Simulation summary

Compound  Space group  Case  Functional  Remark  Energy of the lowest plasmon for the best-conducting or the mean polarisation [eV]
BaGa3Ge  I4mm  wavelength: 200, thickness: 10  r2SCAN, for the best-conducting or the mean polarisation  -  12.38
YNiP  P63/mmc  -  r2SCAN, for the best-conducting or the mean polarisation  -  17.04
MgPd2Sn2  P-4m2  -  r2SCAN, for the best-conducting or the mean polarisation  -  7.20
Mg2Hg2Al  P3  wavelength: 350, thickness: 10  PBEsol, for the best-conducting or the mean polarisation  -  10.56
Hf2SnN3  R-3m  -  r2SCAN+rVV10, for the best-conducting or the mean polarisation  -  8.90
Ca3PdGa5  P-62m  -  r2SCAN, for the best-conducting or the mean polarisation  -  12.70
IrInSn  F-43m  -  r2SCAN, for the best-conducting or the mean polarisation  above a zero of ε1 at 2.05 eV that is too damped to count  14.23
BaHg2In6  P4/mmm  -  r2SCAN+rVV10, for the best-conducting or the mean polarisation  -  10.17
MgVPt2  P4/mmm  -  r2SCAN, for the best-conducting or the mean polarisation  -  10.82
NaCu2S2  P-3m1  -  r2SCAN, for the best-conducting or the mean polarisation  -  1.84
tetragonal BaNi2P4  -  wavelength: 633, thickness: 10  PBEsol, for the best-conducting or the mean polarisation  -  13.86
SrSbSeF  P4/nmm  -  r2SCAN, for the best-conducting or the mean polarisation  -  3.16
NaCu2O3  Cmmm  -  r2SCAN, for the best-conducting or the mean polarisation  above a zero of ε1 at 2.12 eV that is too damped to count  5.10
Hf4CNCl4  P2/m  -  r2SCAN+rVV10, for the best-conducting or the mean polarisation  -  22.19
CaAuZn  Pnma  wavelength: 633, thickness: 10  r2SCAN, for the best-conducting or the mean polarisation  -  8.30
Nb6RhPd  Pm-3  -  r2SCAN+rVV10, for the best-conducting or the mean polarisation  -  10.37
BaPd2Sn2  P4/nmm  wavelength: 532, thickness: 10  PBEsol, for the best-conducting or the mean polarisation  -  11.06
Hg7Sb2  R-3  -  r2SCAN+rVV10, for the best-conducting or the mean polarisation  -  10.40
SrCa2Cd2  P4/mbm  -  r2SCAN, for the best-conducting or the mean polarisation  -  8.09
K3BaMgSi  P4/nmm  wavelength: 633, thickness: 10  PBEsol, for the best-conducting or the mean polarisation  -  6.38
Y2PtAg  Pmc21  -  r2SCAN, for the best-conducting or the mean polarisation  -  12.03
Hf3ZnN  Cmcm  -  r2SCAN+rVV10, for the best-conducting or the mean polarisation  -  16.96
Ba2Zr2O5  P4/mmm  -  r2SCAN, for the best-conducting or the mean polarisation  above a zero of ε1 at 0.65 eV that is too damped to count  2.66
CaMg5B4  P-6m2  -  r2SCAN, for the best-conducting or the mean polarisation  above a zero of ε1 at 4.66 eV that is too damped to count  14.97